Simulation summary

melt-quenched amorphous HfSrOxNy (Hf:Sr = 58:42, O:N = 65:35) by r2SCAN+rVV10 (remark: a learned potential made the glass) → mass density ρm 7.280 g/cc, Young modulus 98.7 GPa, average cation CN 5.71, bond length (mean) 2.324 angstrom, energy of formation from the elements -2.79 eV/atom
amorphous Sb6Ag5Se89 by r2SCAN+rVV10 (remark: a learned potential made the glass) → mass density ρm 4.689 g/cc, Young modulus 15.8 GPa, mean coordination number (MCN) 2.32, bond length (mean) 2.467 angstrom, energy of formation from the elements 0.0576 eV/atom
melt-quenched amorphous Zn0.73Ge0.27O1.27 by r2SCAN+rVV10 (remark: a learned potential made the glass) → mass density ρm 5.221 g/cc, Young modulus 86.4 GPa, average cation CN 4.29, bond length (mean) 1.934 angstrom, energy of formation from the elements -1.65 eV/atom
melt-quenched amorphous Ge0.5Si0.13Se0.37 by r2SCAN+rVV10 (remark: a learned potential made the glass) → mass density ρm 4.503 g/cc, Young modulus 45.9 GPa, mean coordination number (MCN) 3.26, bond length (mean) 2.434 angstrom, energy of formation from the elements -0.0691 eV/atom
melt-quenched amorphous MgSiOxNy (Mg:Si = 50:50, O:N = 88:12) by a learned potential → ρ_mass 2.718 g/cc, total atom concentration 81.53 atoms/nm³, average cation coordination 4.398
melt-quenched amorphous LaOxNy (O:N = 87:13) by r2SCAN+rVV10 (remark: a learned potential made the glass) → mass density ρm 6.148 g/cc, Young modulus 75.2 GPa, average cation CN 5.91, bond length (mean) 2.453 angstrom, energy of formation from the elements -3.29 eV/atom
a-Co0.48Fe0.26B0.09P0.17 by r2SCAN meta-GGA (remark: a learned potential made the glass) → mass density ρm 7.619 g/cc, mean coordination number (MCN) 11.9, bond length (mean) 2.462 angstrom, energy of formation from the elements -0.117 eV/atom
amorphous In75Si14Sn11 oxide by r2SCAN+rVV10 (remark: a learned potential made the glass) → mass density ρm 6.396 g/cc, Young modulus 100 GPa, average cation CN 5.49, bond length (mean) 2.100 angstrom, energy of formation from the elements -1.96 eV/atom
a-Co0.5Ni0.21Ta0.18Y0.11 by r2SCAN meta-GGA (remark: a learned potential made the glass) → mass density ρm 10.02 g/cc, mean coordination number (MCN) 12.0, bond length (mean) 2.683 angstrom, energy of formation from the elements -0.0105 eV/atom
melt-quenched amorphous Zn0.56Sn0.24W0.2O1.64 by r2SCAN+rVV10 (remark: a learned potential made the glass) → mass density ρm 6.162 g/cc, Young modulus 81.0 GPa, average cation CN 4.88, bond length (mean) 1.983 angstrom, energy of formation from the elements -1.83 eV/atom
a-W0.74B0.26 by r2SCAN meta-GGA (remark: a learned potential made the glass) → mass density ρm 16.87 g/cc, mean coordination number (MCN) 11.9, bond length (mean) 2.694 angstrom, energy of formation from the elements 0.150 eV/atom
melt-quenched amorphous Zn0.71Ge0.19Sn0.1O1.29 by r2SCAN+rVV10 (remark: a learned potential made the glass) → mass density ρm 5.418 g/cc, Young modulus 87.3 GPa, average cation CN 4.39, bond length (mean) 1.962 angstrom, energy of formation from the elements -1.64 eV/atom
melt-quenched amorphous Sn0.39In0.37Ge0.24O1.815 by r2SCAN+rVV10 (remark: a learned potential made the glass) → mass density ρm 6.130 g/cc, Young modulus 104 GPa, average cation CN 5.47, bond length (mean) 2.048 angstrom, energy of formation from the elements -1.75 eV/atom
melt-quenched amorphous HfScSiOxNy (Hf:Sc:Si = 74:18:8, O:N = 83:17) by r2SCAN+rVV10 (remark: a learned potential made the glass) → mass density ρm 8.245 g/cc, Young modulus 144 GPa, average cation CN 5.98, bond length (mean) 2.097 angstrom, energy of formation from the elements -3.31 eV/atom
melt-quenched amorphous Zn0.45In0.34Sn0.21O1.38 by r2SCAN+rVV10 (remark: a learned potential made the glass) → mass density ρm 6.403 g/cc, Young modulus 103 GPa, average cation CN 5.12, bond length (mean) 2.076 angstrom, energy of formation from the elements -1.69 eV/atom
amorphous Hf82La18 oxide by r2SCAN+rVV10 (remark: a learned potential made the glass) → mass density ρm 8.850 g/cc, Young modulus 134 GPa, average cation CN 6.54, bond length (mean) 2.184 angstrom, energy of formation from the elements -3.75 eV/atom